DFT results

rev-vdW-DF2 predicts that Br atom transfer from adsorbed SiBrI to the Si-terminated (112) surface of tetragonal WSi2, leaving SiI* (remark: not checked against measurements) has a reaction energy E_rxn, non-interacting separate adsorbates of -0.32 eV. DD-PBE0 on HSE06 geometries predicts that the point defect Ti_i in Si (charge +2, spin 1, about C3v symmetry, nucleus: Si with 4 Si at 2.35 to 2.36 Å, 5.95 Å from the atom with the most spin, mean of 3 alike) has a ∫(ρ↑ − ρ↓) dV over the atom's Voronoi cell of 0.003 electrons. r2SCAN+rVV10 predicts that interstitial As in zinc-blende GaSb [F-43m] (remark: a lower state may be missing) has a number of unpaired electrons in the +1 charge state of 0.0, a number of unpaired electrons in the 0 charge state of 1 and a number of unpaired electrons in the -1 charge state of 0.0. transition-state theory on PBEsol predicts that a single W adatom on one layer of pseudomorphic Ti on Ta(110) (remark: not checked against measurements; the program warned about an electronic state; the added element's arrangement is assumed; the prefactor is assumed, and may be tenfold off) has an exchange rate per path with a surface atom at 25 °C of 1700 s⁻¹, an exchange rate per path with a surface atom at 100 °C of 130000 s⁻¹, an exchange rate per path with a surface atom at 250 °C of 1.8e+07 s⁻¹ and an exchange rate per path with a surface atom at 400 °C of 2.8e+08 s⁻¹. transition-state theory on optB88-vdW//r2SCAN+rVV10 gives the reaction Ta(NMe2)5 → Ta(NMe2)4* + NMe2* (Ta(NMe2)5 = pentakis(dimethylamido)tantalum) at a full inhibitor layer of butanethiol (bound by BuSH → C4H9S* + ½ H2; 6.1 per nm²) on bare Cu(111) (1.48 nm² cell, gas at 10 Pa) (remark: not checked against measurements; a higher saddle may lie on the way; a surface atom is drawn up, over an unknown barrier; from a constrained structure, not a true saddle; with estimated vibrations) a log10(k/s⁻¹) from the adsorbed state at 250 °C of -13.4. r2SCAN molecular dynamics gives one impact of a neutral 15 eV He atom on adsorbate-free W(100) (incident along the normal, on a line that passes 1.65 Å from W at the top and 1.80 Å from W at the top, slab at 0 K, at the moment of the greatest force on the projectile) (remark: one trajectory, not a mean) a force on the bombarding species of 42.1 eV/Å, a nearest-neighbour projectile–W separation dNN of 1.17 Å, a signed depth of the projectile from the uppermost host atom (positive downward) of 0.47 Å and a projectile KE of 0.65 eV. DFT (PBEsol) gives the Σ3 (112)[1-10] symmetric tilt grain boundary in CsCl-type RhAl (remark: not checked against measurements) a work of separation into two free surfaces of 4.13 J m⁻². r2SCAN+rVV10 predicts that an unsupported (100) thin film of β-phase (C2/m) Ga2O3 with a thickness of 3 cation layers (bare slab, Miller indices for a 12.2 × 3.0 × 5.8 Å cell) (remark: not checked against measurements) has a separation of cation layers 1 and 2 (layer 1 at the face with the higher vacuum level) of 3.083 Å and a separation of cation layers 2 and 3 (layer 1 at the face with the higher vacuum level) of 2.973 Å.